r2SCAN+rVV10 gives C13H22O2 (P21, No. 4) a distance to the next valence band of 0.10 eV.
DFT (r2SCAN) gives Rh3Zr2Ca (P4/mmm, No. 123) a resistivity times mean free path along worst axis of 18.4 ×10⁻¹⁶ Ω m².
DFT (r2SCAN) gives Mg4Sc (I4/m, No. 87) a states at the Fermi level per eV per atom of its element (Sc 3d) of 1.65.
r2SCAN+U shifted to the HSE06 gap predicts that MnCa4O5 (I4/m, No. 87) has an onset of direct absorption at 1 per μm of 5.02 eV, a theoretical onset above band gap of 0.59 eV, an onset of direct absorption at 10 per μm of 5.93 eV, a direct absorption at 589 nm of 0.00 per μm and an efficiency of an ideal solar cell 0.5 μm thick by direct absorption of 0.0 %.
r2SCAN shifted to the HSE06 gap gives Cs2Mo3O12Se (P63, No. 173) a refractive index at 589 nm (across c) of 2.18 and a refractive index at 589 nm (along c) of 2.12.
DFT (r2SCAN) gives Mg4RhAgAu2 (R-3m) a formation energy of -0.49 eV per atom.
DFT (r2SCAN) predicts that Be13Eu (Fm-3c, No. 226) has a permittivity at 633 nm (ε1) of -0.10 and a permittivity at 633 nm (ε2) of 18.
DFT (r2SCAN) gives AuPd7Te2 (I4/mmm, No. 139) a nearest neighbours (Pd–Te) of 2.65 Å, a nearest neighbours (Pd–Au) of 2.83 Å and a nearest neighbours (Pd–Pd) of 2.83 Å.
DFT (r2SCAN) gives GaAu4Cu2Sb (R-3m, No. 166) an electrons per atom (filled shells, Ga 4p) of 2.6, a band centre from the Fermi level (filled shells, Ga 4p) of -4.62 eV, an electrons per atom (filled shells, Sb 5s) of 1.9, a band centre from the Fermi level (filled shells, Sb 5s) of -9.40 eV, an electrons per atom (filled shells, Sb 5p) of 3.6 and a band centre from the Fermi level (filled shells, Sb 5p) of -3.92 eV.
DFT (r2SCAN) predicts that ZnCuRh14 (P4/mmm, No. 123) has a colour CIELAB (L*) of 91, a colour CIELAB (a*) of 1, a colour CIELAB (b*) of 3 and a colour CIELAB (C*) of 4.
DFT (r2SCAN) gives Ga2InCa4 (R-3m, No. 166) a reflectance (450 nm) of 59 %, a reflectance (550 nm) of 59 %, a reflectance (633 nm) of 60 % and a reflectance (650 nm) of 60 %.
DFT (r2SCAN) predicts that huntite-type HoAl3B4O12 (remark: 4f levels left out) has an energy above hull of 0.0 meV/atom and a density of 4.46 g/cm³.